interstitial H near the interface of Al2O3 on GaN(0001), 2.0 Å into the amorphous Al2O3 from interface 2, the N face, (000-1), of GaN against Al2O3, bonded to 1 O at charge +1, bonded to 2 Al at charge -1 | DFT-r2SCAN (remark: one site in one model; one charge is only metastable; the same calculation in HSE06 missed its lab check) | transition level above valence band of GaN (+1/0): 3.36 eV